Computed values

Calculations on Bᵢ in tantalum carbide (Ta₂C) (space group P-3m1, trigonal) (alternative low-energy site, B kicks out a host C atom and occupies its site, coordinated by 6 Ta and 1 C, 0.11 Å from the nearest ideal C position, with host C displaced off-lattice) with DFT-r2SCAN yield a closest B-Ta contact of 2.18 Å and a closest B-C contact of 2.56 Å.